Calculated properties

orthorhombic Ba7Bi3N2 (space group Cmmm) / r²SCAN+rVV10 / electrons per atom (filled shells, Ba 5p): 6.0 / band centre from the Fermi level (filled shells, Ba 5p): -13.40 eV / electrons per atom (filled shells, Bi 6s): 1.8 / band centre from the Fermi level (filled shells, Bi 6s): -9.50 eV / electrons per atom (filled shells, Bi 6p): 4.7 / band centre from the Fermi level (filled shells, Bi 6p): -1.03 eV
triclinic CuClF2 (space group P-1) / r²SCAN+rVV10 / electrons per atom (filled shells, Cu 3d): 9.1 / band centre from the valence band top (filled shells, Cu 3d): -2.44 eV / electrons per atom (filled shells, Cl 3p): 4.8 / band centre from the valence band top (filled shells, Cl 3p): -2.71 eV / electrons per atom (filled shells, F 2p): 5.7 / band centre from the valence band top (filled shells, F 2p): -4.73 eV
orthorhombic Sc12Ni5Sb (space group Immm) / DFT (r2SCAN) / electrons per atom (filled shells, Sb 5p): 4.1 / band centre from the Fermi level (filled shells, Sb 5p): -3.52 eV
tetragonal Ca3AuIn2 (space group P4/mmm) / DFT (r2SCAN) / electrons per atom (filled shells, Au 5d): 9.8 / band centre from the Fermi level (filled shells, Au 5d): -4.47 eV / electrons per atom (filled shells, In 5s): 1.6 / band centre from the Fermi level (filled shells, In 5s): -5.28 eV / electrons per atom (filled shells, In 5p): 2.8 / band centre from the Fermi level (filled shells, In 5p): -1.61 eV
orthorhombic La2Pd4Al3 (space group Cmce) / DFT (r2SCAN) / electrons per atom (filled shells, Al 3p): 2.1 / band centre from the Fermi level (filled shells, Al 3p): -2.84 eV
triclinic Ti4Ta2Nb2Mo (space group P-1) / DFT (r2SCAN) / electrons per atom (filled shells, Mo 4d): 5.5 / band centre from the Fermi level (filled shells, Mo 4d): -1.84 eV
Cs2LaNdSe4 (space group P2/m) / r²SCAN+rVV10 / electrons per atom (filled shells, Cs 5p): 6.0 / band centre from the valence band top (filled shells, Cs 5p): -7.94 eV / electrons per atom (filled shells, La 5d): 1.7 / electrons per atom (filled shells, La 4f): 0.2 / band centre from the valence band top (filled shells, La 4f): -0.64 eV / electrons per atom (filled shells, Nd 5d): 1.8
tetragonal Na2U2SiO8F2 (space group I4_1/amd) / DFT (r2SCAN) / electrons per atom (filled shells, O 2p): 4.7 / band centre from the valence band top (filled shells, O 2p): -2.28 eV / electrons per atom (filled shells, F 2p): 5.6 / band centre from the valence band top (filled shells, F 2p): -2.81 eV
orthorhombic Sc3AlTe6 (space group Cmc2_1) / r²SCAN+rVV10 / electrons per atom (filled shells, Sc 3d): 1.7 / band centre from the valence band top (filled shells, Sc 3d): -2.10 eV / electrons per atom (filled shells, Al 3p): 1.9 / electrons per atom (filled shells, Te 5s): 1.7 / band centre from the valence band top (filled shells, Te 5s): -11.00 eV / electrons per atom (filled shells, Te 5p): 4.6
triclinic In4Sn3O12 (space group P-1) / DFT (r2SCAN) / electrons per atom (filled shells, Sn 5p): 0.9 / band centre from the valence band top (filled shells, Sn 5p): -3.45 eV / electrons per atom (filled shells, O 2p): 5.0 / band centre from the valence band top (filled shells, O 2p): -2.05 eV
monoclinic Sr2ZnGaN (space group P2_1/m) / DFT (r2SCAN) / electrons per atom (filled shells, N 2p): 4.8 / band centre from the Fermi level (filled shells, N 2p): -1.92 eV
NaNpTe2O8 (space group P-1) / DFT (r2SCAN) / electrons per atom (filled shells, Np 6d): 1.7 / band centre from the valence band top (filled shells, Np 6d): -3.97 eV / electrons per atom (filled shells, Np 5f): 3.6 / band centre from the valence band top (filled shells, Np 5f): -2.55 eV / electrons per atom (filled shells, Te 5s): 1.4 / band centre from the valence band top (filled shells, Te 5s): -8.14 eV
orthorhombic V2NiRh3 (space group Cmmm) / DFT (r2SCAN) / electrons per atom (filled shells, V 3d): 3.8 / band centre from the Fermi level (filled shells, V 3d): -2.43 eV / electrons per atom (filled shells, Ni 3d): 8.8 / band centre from the Fermi level (filled shells, Ni 3d): -2.11 eV / electrons per atom (filled shells, Rh 4d): 8.3 / band centre from the Fermi level (filled shells, Rh 4d): -3.34 eV
tetragonal Sc2TiZnO (space group P4/mmm) / DFT (r2SCAN) / electrons per atom (filled shells, O 2p): 4.9 / band centre from the Fermi level (filled shells, O 2p): -7.40 eV
hexagonal europium perchlorate (Eu(ClO4)3) (space group P6_3/m) / DFT (r2SCAN) / electrons per atom (filled shells, O 2p): 4.6 / band centre from the valence band top (filled shells, O 2p): -2.81 eV
hexagonal Ti3Pd2In3 (space group P-62m) / DFT (r2SCAN) / electrons per atom (filled shells, Ti 3d): 2.8 / band centre from the Fermi level (filled shells, Ti 3d): -1.70 eV / electrons per atom (filled shells, Pd 4d): 9.2 / band centre from the Fermi level (filled shells, Pd 4d): -3.85 eV / electrons per atom (filled shells, In 5s): 1.1 / band centre from the Fermi level (filled shells, In 5s): -6.01 eV
orthorhombic FeRh5Ir6 (space group Immm) / DFT (r2SCAN) / electrons per atom (filled shells, Fe 3d): 6.5 / band centre from the Fermi level (filled shells, Fe 3d): -3.60 eV / electrons per atom (filled shells, Rh 4d): 8.1 / band centre from the Fermi level (filled shells, Rh 4d): -3.37 eV / electrons per atom (filled shells, Ir 5d): 7.9 / band centre from the Fermi level (filled shells, Ir 5d): -3.61 eV
tetragonal HfZr2Ti (space group I-4m2) / DFT (r2SCAN) / electrons per atom (filled shells, Hf 5d): 3.0 / band centre from the Fermi level (filled shells, Hf 5d): -1.48 eV / electrons per atom (filled shells, Zr 4d): 3.2 / band centre from the Fermi level (filled shells, Zr 4d): -1.47 eV / electrons per atom (filled shells, Ti 3d): 2.7 / band centre from the Fermi level (filled shells, Ti 3d): -1.15 eV
cubic TaFe4Ni (space group F-43m) / DFT (r2SCAN) / electrons per atom (filled shells, Ta 5d): 4.1 / band centre from the Fermi level (filled shells, Ta 5d): -2.84 eV / electrons per atom (filled shells, Fe 3d): 6.8 / band centre from the Fermi level (filled shells, Fe 3d): -2.68 eV / electrons per atom (filled shells, Ni 3d): 8.8 / band centre from the Fermi level (filled shells, Ni 3d): -2.18 eV
orthorhombic V5Ru6As (space group Immm) / DFT (r2SCAN) / electrons per atom (filled shells, As 4p): 3.5 / band centre from the Fermi level (filled shells, As 4p): -5.73 eV
tetragonal SrSnTa2O7 (space group I-4m2) / DFT (r2SCAN) / electrons per atom (filled shells, O 2p): 5.0 / band centre from the valence band top (filled shells, O 2p): -4.36 eV
Hf6BSb2 (space group P-62m) / DFT (r2SCAN) / electrons per atom (filled shells, Sb 5p): 3.5 / band centre from the Fermi level (filled shells, Sb 5p): -4.22 eV
tetragonal CuFeCrO4 (space group P4_122) / r²SCAN+U / electrons per atom (filled shells, Cu 3d): 9.2 / band centre from the valence band top (filled shells, Cu 3d): -3.67 eV / electrons per atom (filled shells, Fe 3d): 5.7 / band centre from the valence band top (filled shells, Fe 3d): -5.76 eV / electrons per atom (filled shells, Cr 3d): 4.1 / band centre from the valence band top (filled shells, Cr 3d): -2.21 eV
NbCr (space group Pm-3m) / DFT (r2SCAN) / electrons per atom (filled shells, Nb 4d): 4.2 / band centre from the Fermi level (filled shells, Nb 4d): -2.15 eV / electrons per atom (filled shells, Cr 3d): 5.1 / band centre from the Fermi level (filled shells, Cr 3d): -1.58 eV
tetragonal PrNi2Sb2 (space group P4/nmm) / DFT (r2SCAN) / electrons per atom (filled shells, Pr 5d): 2.4 / band centre from the Fermi level (filled shells, Pr 5d): -2.66 eV / electrons per atom (filled shells, Ni 3d): 9.0 / band centre from the Fermi level (filled shells, Ni 3d): -1.94 eV / electrons per atom (filled shells, Sb 5s): 1.6 / band centre from the Fermi level (filled shells, Sb 5s): -10.15 eV
cubic Na8GeP4 (space group Fd-3m) / DFT (r2SCAN) / electrons per atom (filled shells, Ge 4s): 1.3 / band centre from the valence band top (filled shells, Ge 4s): -9.06 eV / electrons per atom (filled shells, Ge 4p): 2.6 / electrons per atom (filled shells, P 3p): 4.5 / band centre from the valence band top (filled shells, P 3p): -1.17 eV
tetragonal ZnGa3As4 (space group I-42m) / DFT (r2SCAN) / electrons per atom (filled shells, Zn 3d): 10 / band centre from the Fermi level (filled shells, Zn 3d): -6.59 eV / electrons per atom (filled shells, Ga 4s): 1.1 / band centre from the Fermi level (filled shells, Ga 4s): -6.61 eV / electrons per atom (filled shells, Ga 4p): 1.9 / electrons per atom (filled shells, As 4s): 1.5
Ba2InTe4 (space group P-1) / r²SCAN+rVV10 / electrons per atom (filled shells, Ba 5p): 6.0 / band centre from the valence band top (filled shells, Ba 5p): -13.08 eV / electrons per atom (filled shells, In 5s): 1.1 / band centre from the valence band top (filled shells, In 5s): -5.95 eV / electrons per atom (filled shells, In 5p): 1.8 / electrons per atom (filled shells, Te 5s): 1.8
monoclinic La4PdGa (space group C2/c) / DFT (r2SCAN) / electrons per atom (filled shells, Ga 4s): 1.2 / band centre from the Fermi level (filled shells, Ga 4s): -5.83 eV / electrons per atom (filled shells, Ga 4p): 2.1 / band centre from the Fermi level (filled shells, Ga 4p): -1.27 eV
Ca2Cu4AgGe3 (space group P-4m2) / DFT (r2SCAN) / electrons per atom (filled shells, Cu 3d): 9.7 / band centre from the Fermi level (filled shells, Cu 3d): -3.26 eV / electrons per atom (filled shells, Ag 4d): 9.8 / band centre from the Fermi level (filled shells, Ag 4d): -5.30 eV / electrons per atom (filled shells, Ge 4s): 1.6 / band centre from the Fermi level (filled shells, Ge 4s): -8.69 eV
monoclinic La3Co2Zn4 (space group C2/m) / DFT (r2SCAN) / electrons per atom (filled shells, La 5d): 2.7 / band centre from the Fermi level (filled shells, La 5d): -1.87 eV / electrons per atom (filled shells, La 4f): 0.2 / band centre from the Fermi level (filled shells, La 4f): -1.23 eV / electrons per atom (filled shells, Co 3d): 7.9 / band centre from the Fermi level (filled shells, Co 3d): -1.86 eV
orthorhombic Yb3Cu4Ge4 (space group Immm) / DFT (r2SCAN) / electrons per atom (filled shells, Ge 4s): 1.3 / band centre from the Fermi level (filled shells, Ge 4s): -8.71 eV / electrons per atom (filled shells, Ge 4p): 3.1 / band centre from the Fermi level (filled shells, Ge 4p): -2.70 eV